Calculated properties

When monoclinic Cl6CrMn2 in C2/m, No. 12 is calculated with r2SCAN+rVV10, the mean distance from the Cl site to its 3 nearest neighbours is 2.532 Å.